{"formula": "pre-reaction complex of the gas-phase oxidative addition PtCl2(CO) + H2S → PtH(SH)Cl2(CO)", "case": "multiplicity = 1", "xc": "ωB97X-D3(BJ)", "d(S–H) for the bond broken by the reaction [Å]": 1.35, "Mayer bond order of the reaction's scissile S–H bond": 0.95, "Pt–S distance (bond formed in the reaction) [Å]": 2.34, "MBO of the Pt–S bond that forms in the reaction": 0.63, "Pt–H distance (bond formed in the reaction) [Å]": 2.91, "MBO of the Pt–H bond that forms in the reaction": 0.00}